BiAg2F5 (space group Pnma, No. 62) / hybrid DFT (HSE06) / theoretical least direct gap: 4.47 eV / theoretical band gap with spin-orbit coupling: 4.17 eV / density: 6.63 g/cm³ / energy above competing phases: 5 meV/atom
Ir8SnSi13S11 (space group P1, No. 1) / hybrid DFT (HSE06) / theoretical least direct gap: 1.02 eV
Cu4BaSe2S (space group Cmcm, No. 63) / hybrid DFT (HSE06) / theoretical least direct gap: 1.13 eV / theoretical band gap with spin-orbit coupling: 0.81 eV
Li3Nb2VO6 (space group Cmcm) / hybrid DFT (HSE06) / theoretical least direct gap: 1.89 eV
PtCs2 (space group P6_3/mmc, No. 194) / HSE06+D3 / theoretical least direct gap: 2.31 eV / theoretical band gap with spin-orbit coupling: 1.60 eV / density: 6.14 g/cm³ / energy above competing phases: 229 meV/atom
ZnMgRb2F6 (space group P4/mmm, No. 123) / DFT (r2SCAN) / theoretical least direct gap: 6.90 eV
HfSr2Si8O20 (space group I422, No. 97) / PBE0 / theoretical least direct gap: 7.26 eV / density: 3.69 g/cm³ / energy above competing phases: 40 meV/atom
Cr5Bi2O18 (space group C2, No. 5) / hybrid DFT (HSE06) / theoretical least direct gap: 2.88 eV / theoretical band gap with spin-orbit coupling: 2.81 eV